With OFR2, we obtain for a neutral Ag antisite on the Al site (site 4 of 4) in AgCuAl4 in P3m1 (24 atoms/cell) a mean density of states in a window of roughly ±0.4 eV centred on EF of 0.324 states/eV per atom. With r²SCAN, we obtain for LaAg2Zn in R-3m a mean density of states in a window of roughly ±0.4 eV centred on EF of 0.650 states/eV per atom. Calculations on ordered Mg0.2Zn0.8Rh in P4/mmm with HSE06 (remark: doubtful: the average over energy may be far from the value at the Fermi level itself, and can even change the other way) yield a mean density of states in a window of roughly ±0.4 eV centred on EF of 0.363 states/eV per atom. With PBEsol, we obtain for Sc2Mn2PbSi in Imma a mean density of states in a window of roughly ±0.4 eV centred on EF of 0.792 states/eV per atom, a DOS spin polarization near EF of -16.58 %, a VRH shear modulus G of 48.28 GPa, a Young's modulus (Voigt–Reuss–Hill average) of 125.5 GPa, a highest Gamma-point phonon wavenumber of the calculated cell of 337.7 cm^-1 and a largest local spin magnetic moment μ_spin of 2.206 μ_B. Calculations on Sc7CBr12 in R3 with optB86b-vdW (remark: doubtful: a missing or small moment may come from starting with too little spin, or none) yield a mean density of states in a window of roughly ±0.4 eV centred on EF of 0.416 states/eV per atom. With PBEsol, we obtain for a neutral missing In atom in La3InSn3 in P-1 (28 atoms/cell) a mean density of states in a window of roughly ±0.4 eV centred on EF of 0.766 states/eV per atom. With SCAN+rVV10, we obtain for a neutral missing La atom in La2Ir4RhGe3 in P-4m2 (30 atoms/cell) a mean density of states in a window of roughly ±0.4 eV centred on EF of 0.566 states/eV per atom. With rVV10, we obtain for a neutral missing Zr atom (site 2 of 2) in zirconium diselenide in P6_3/mmc (36 atoms/cell) a mean density of states in a window of roughly ±0.4 eV centred on EF of 0.293 states/eV per atom. With PBEsol, we obtain for Mo6IrCu in Pm-3 a mean density of states in a window of roughly ±0.4 eV centred on EF of 0.988 states/eV per atom. With SG4, we obtain for a neutral missing Ba atom in Ba2Pt8As in Cm (33 atoms/cell) a mean density of states in a window of roughly ±0.4 eV centred on EF of 0.612 states/eV per atom. With HISS, we obtain for a neutral missing Au atom (next to 6 Au, 4 Ni and 4 Zn) in NiAu4Zn3 in P4/mmm (32 atoms/cell) a mean density of states in a window of roughly ±0.4 eV centred on EF of 0.259 states/eV per atom. Calculations on a neutral missing Ti atom (7-fold site) in Ti2Ni2Sn in P4_2/mnm (40 atoms/cell) with PBEsol yield a mean density of states in a window of roughly ±0.4 eV centred on EF of 0.676 states/eV per atom. With AM05, we obtain for copper aluminate spinel a mean density of states in a window of roughly ±0.4 eV centred on EF of 0.488 states/eV per atom, a DOS spin polarization near EF of -68.56 % and a largest local spin magnetic moment μ_spin of 0.624 μ_B. With PBEsol, we obtain for a Cu atom occupying a Ni lattice site (site 3 of 4) in RuNi in P3m1 (doped with 6.25% copper) a mean density of states in a window of roughly ±0.4 eV centred on EF of 1.311 states/eV per atom. Calculations on Mo4CP in I422 with mBEEF yield a mean density of states in a window of roughly ±0.4 eV centred on EF of 0.642 states/eV per atom. With r²SCAN, we obtain for a neutral Cu antisite on the Ta site (14-fold site) in Ta4Cu3 in P6/mmm (28 atoms/cell) a mean density of states in a window of roughly ±0.4 eV centred on EF of 0.799 states/eV per atom.